## Nb5Ba2O9 in P4/mmm, W_Nb center (5-fold site), 1 in 10
PET-OMAD-S (machine-learned potential) results
substitution energy: 1.9 eV

## PbAt2 in R-3m, sheet, 3 layers
LDA results
electron effective mass: 0.17 mₑ

## AlTl2NaF6 in Fm-3m, neutral Tl_Al center, 40-atom cell, from the pure elements
HSE06 results
formation enthalpy: 8.1 eV

## ordered W0.75Mo0.25S2 in Pm, atomically thin sheet, 2 layers
TM results
remark: doubtful
electron affinity: 4.1 eV